According to r2SCAN, La₃AgAl₃Ge₂ (space group P-62m) has a spectral reflectance R(λ) at 450 nm of 55 %, a spectral reflectance R(λ) at 550 nm of 59 %, a spectral reflectance R(λ) at 633 nm of 56 % and a spectral reflectance R(λ) at 650 nm of 57 %. According to r2SCAN+rVV10, TaTe₄ (tantalum tetratelluride) (space group P4/mcc) has a spectral reflectance R(λ) at 450 nm of 43 %, a spectral reflectance R(λ) at 550 nm of 44 %, a spectral reflectance R(λ) at 633 nm of 44 % and a spectral reflectance R(λ) at 650 nm of 43 %. At the r2SCAN level, Mg2PdIn (space group P4/mmm) shows a spectral reflectance R(λ) at 450 nm of 66 %, a spectral reflectance R(λ) at 550 nm of 79 %, a spectral reflectance R(λ) at 633 nm of 82 % and a spectral reflectance R(λ) at 650 nm of 83 %. At the r2SCAN level, In5Sn2 (space group C2/m) shows a spectral reflectance R(λ) at 450 nm of 86 %, a spectral reflectance R(λ) at 550 nm of 85 %, a spectral reflectance R(λ) at 633 nm of 83 % and a spectral reflectance R(λ) at 650 nm of 83 %. At the r2SCAN level, Ca₂PdAu (space group P2₁/m) shows a spectral reflectance R(λ) at 450 nm of 47 %, a spectral reflectance R(λ) at 550 nm of 56 %, a spectral reflectance R(λ) at 633 nm of 58 % and a spectral reflectance R(λ) at 650 nm of 57 %. According to r2SCAN, ErZn₁₂ (space group I4/mmm) has a spectral reflectance R(λ) at 450 nm of 72 %, a spectral reflectance R(λ) at 550 nm of 66 %, a spectral reflectance R(λ) at 633 nm of 61 % and a spectral reflectance R(λ) at 650 nm of 60 %. According to r2SCAN, Eu₂Ta₂O₇ (space group Cmcm) has a spectral reflectance R(λ) at 450 nm of 12 %, a spectral reflectance R(λ) at 550 nm of 12 %, a spectral reflectance R(λ) at 633 nm of 12 % and a spectral reflectance R(λ) at 650 nm of 12 %. At the r2SCAN+rVV10 level, Sr₃Zn₂As₄ (space group C2/m) shows a spectral reflectance R(λ) at 450 nm of 40 %, a spectral reflectance R(λ) at 550 nm of 36 %, a spectral reflectance R(λ) at 633 nm of 33 % and a spectral reflectance R(λ) at 650 nm of 32 %. According to r2SCAN, SrMgAuGe₂ (space group I-4m2) has a spectral reflectance R(λ) at 450 nm of 45 %, a spectral reflectance R(λ) at 550 nm of 44 %, a spectral reflectance R(λ) at 633 nm of 42 % and a spectral reflectance R(λ) at 650 nm of 43 %. At the r2SCAN level, TaGeAs (space group P4/nmm) shows a spectral reflectance R(λ) at 450 nm of 49 %, a spectral reflectance R(λ) at 550 nm of 47 %, a spectral reflectance R(λ) at 633 nm of 48 % and a spectral reflectance R(λ) at 650 nm of 47 %. At the r2SCAN level, Nb₄WMo₅ (space group P4/mmm) shows a spectral reflectance R(λ) at 450 nm of 57 %, a spectral reflectance R(λ) at 550 nm of 55 %, a spectral reflectance R(λ) at 633 nm of 58 % and a spectral reflectance R(λ) at 650 nm of 60 %. According to r2SCAN, Ta₃RuPt₂ (space group Pmma) has a spectral reflectance R(λ) at 450 nm of 52 %, a spectral reflectance R(λ) at 550 nm of 58 %, a spectral reflectance R(λ) at 633 nm of 60 % and a spectral reflectance R(λ) at 650 nm of 60 %.